compound & space group & system & theory & remark & result \\
\hline
C16Co3CrNO14 & P21/m, no. 11 & - & HSE06 & - & calculated smallest direct gap 2.847 eV \\
Ca2MgAg4In3 & P-4m2 & - & PBEsol & without LO-TO splitting & highest optical phonon frequency at Γ 232 cm⁻¹ \\
Ni4PtRu2Mn & P4/mmm, no. 123 & - & PBEsol+SOC & - & net magnetic moment μ 0.21 Bohr magnetons per atom \\
GaAl3In6P10 & Pm, no. 6 & biaxially strained by -4.5% in the (100) plane, cell otherwise fixed & GLLB-SC & - & calculated electronic band gap 1.74 eV \\
InSH & Pm, no. 6 & +2% axial strain along [001] at fixed cross-section & LDA & - & average electron effective mass 0.28 m₀ \\
L10 AuPd & - & - & EAM (force field) & - & relative energy vs. R-3m ordering -10.60 meV atom⁻¹ \\
Pd4W3V5 & I4mm, no. 107 & I4mm configuration, 67% heteroatomic pairs & PBEsol & - & electronic density of states near the Fermi level (within about 0.4 eV) 0.811 states/eV per atom; ΔE relative to the I4mm ordered structure (50% unlike pairs) -37.77 meV atom⁻¹ \\
Lu2MgB6 & P6/mmm, no. 191 & P6/mmm configuration, 33% heteroatomic pairs & MACE-MPA-0 (machine-learned potential) & - & mean atomic volume 10.7 Å3/atom \\
Mo2NbSe2Te4 & P3m1, no. 156 & - & HSE06 & doubtful: it includes the strain energy of another functional's geometry & formation energy from the elements -0.54 eV atom⁻¹ \\
Pd2Ni2Fe7Mn3 & P4mm, no. 99 & - & SevenNet-0 (machine-learned potential) & - & mean atomic volume 11.6 Å3/atom \\
ZnCuPdLa & R3m, no. 160 & - & PET-OMat-S (machine-learned potential) & - & modulus of rigidity (Hill average) 26.89 GPa; Hill Young's modulus E_H 71.52 GPa; C11 120.8 GPa; C12 56.71 GPa; C13 45.74 GPa; C33 98.88 GPa \\
AlCrLa2O6 & P4/mmm, no. 123 & - & PBEsol & not the ground state & directionally averaged hole effective mass (harmonic mean) 1.740 m₀; modulus of rigidity (Hill average) 125.4 GPa; Hill Young's modulus E_H 313.1 GPa; C11 373.0 GPa; C12 136.6 GPa; C13 111.7 GPa \\
Eu3SnZnTe5 & R3m & +3% biaxial strain in the (0001) plane, other dimensions held & PBEsol & doubtful: the average over energy may be far from the value at the Fermi level itself, and can even change the other way & electronic density of states near the Fermi level (within about 0.2 eV) 1.517 states/eV per atom; spin polarization near the Fermi level 91.23 % \\
PdNiSrGe & P-6m2, no. 187 & - & BEEF-vdW & - & electronic density of states near the Fermi level (within about 0.2 eV) 0.576 states/eV per atom \\
Sn2SSe & R3m, no. 160 & - & optPBE-vdW & - & mean atomic volume 29.1 Å3/atom \\
InPbCsCl6 & P312, no. 149 & ε_biax = -0.75% in the (0001) plane & HSE06 & - & calculated smallest direct gap 4.809 eV; ΔE vs. the undeformed cell 0.420 meV atom⁻¹; average in-plane stress (tensile positive) -0.210 GPa \\
MnMg3O4 & Cmmm, no. 65 & - & PBEsol & not the ground state; without LO-TO splitting & highest optical phonon frequency at Γ 551 cm⁻¹ \\
Hg2SnMg2S5 & R3m, no. 160 & P = 12 GPa & HSE06 & - & calculated electronic band gap 0.00 eV \\
Ca2ZnNSb & P21/m & +1% biaxial strain in the (100) plane & HSE06 & - & calculated smallest direct gap 1.495 eV; ΔE vs. the undeformed cell 1.692 meV atom⁻¹; average in-plane stress (tensile positive) 1.030 GPa \\
L12 TiPt3 & Pm-3m & -1% uniaxial strain along [110] & HSE06 & doubtful & electronic density of states near the Fermi level (within about 0.2 eV) 0.220 states/eV per atom; mean Fermi speed 3.533 10⁵ m/s \\
C22H12N2O2S & P-1, no. 2 & P = 1 GPa & r2SCAN+D3(BJ) & doubtful & average electron effective mass 4.07 m₀ \\
Ga2IBr & C2/m, no. 12 & - & evGW@r2SCAN & doubtful & calculated electronic band gap 1.24 eV \\
SnHg4Te4Se & Cm, no. 8 & - & PBEsol & - & mean atomic volume 33.8 Å3/atom \\
ZnHgS2 & P21/m & - & LDA & - & average electron effective mass 0.16 m₀ \\